- monoclinic gold indium gallium antimonide Au₃InGaSb(100) [P2₁/m], 7.7-Å-thick slab: HSEsol (remark: doubtful: the k-mesh, or the interpolation on it, may be too coarse) vacuum work function 4.41 eV
- Ni3P [Cmcm], (001) surface, 13.1 Å film: HSE06 vacuum work function 4.13 eV
- Ti6Bi2P, (10-10) film, about 12 Å thick (on the ordered crystal's own axes): LDA vacuum work function 3.81 eV
- V2WMo2 [R-3m], (0001) surface, 8.9 Å film: MS-B86bl vacuum work function 3.87 eV
- orthorhombic Mn-Pt-Ni compound Mn₃Pt₂Ni₅(110) [Pmmm], 6.3-Å-thick slab: HSE03 (remark: doubtful: the k-mesh, or the interpolation on it, may be too coarse) vacuum work function 4.41 eV
- Heusler ZrNi₂In(110) [Fm-3m], 6.6-Å-thick slab: MS-PBEl vacuum work function 3.83 eV
- orthorhombic calcium silver nitride Ca₂AgN(001) [Cmcm], 9.8-Å-thick slab: r2SCAN vacuum work function 2.70 eV
- Ta2AuAl [P4/mmm], (110) surface, 4.0 Å film: BEEF-vdW vacuum work function 4.32 eV